- atomic H adsorbed on α-cristobalite SiO2(101) with 4.9 OCH3 per nm², 0.61 adsorbates per nm²: RPBE-D3//r²SCAN+rVV10 (remark: not checked against measurements; at best metastable, as a reacted form is lower in r2SCAN+rVV10) adsorption energy E<sub>ads</sub> (negative = exothermic) -0.05 eV, E<sub>ad</sub> referenced to 0.5 H<sub>2</sub> 2.24 eV
- oxidation of the Ge–H bond in the germanium cluster model Ge(GeH<sub>3</sub>)<sub>3</sub>-H by HO<sub>2</sub>⁻ in water, +3 explicit H2O, 1 M etchant, 1-step oxidation: LC-ωPBE-D3(BJ)/SMD//B3LYP-D4 (remark: this method missed its lab check; ωB97M-V's barriers for Ge and SiGe are far above those from measured etch rates) largest free energy barrier at 25 °C measured from the reactants or any preceding minimum 151.0 kJ mol⁻¹, log10 k (Eyring, per bond, k in s⁻¹, 25 °C, 1 M etchant) -13.7
- gaseous TaCl(NH2)⁻, triplet, anion of: amidochlorotantalum: ωB97X-D3(BJ) (remark: a ground state's spin is unsure) Ta partial atomic charge (Hirshfeld) -0.35 e, Cl partial atomic charge (Hirshfeld) -0.37 e, Hirshfeld partial charge on the amido ligand -0.28 e, spin population (Hirshfeld) of the tantalum atom 1.99, spin population (Hirshfeld) of the chlorine atom 0.01, spin population of the amido fragment from Hirshfeld analysis 0.00
- amorphous Ru<sub>46</sub>W<sub>28</sub>N<sub>26</sub> with one added Ir atom, seeded in the largest open-volume sites and relaxed, site-averaged: PBEsol on r²SCAN geometries (remark: not checked against measurements; a learned potential made the glass) dissolution energy relative to bulk Ir 0.84 eV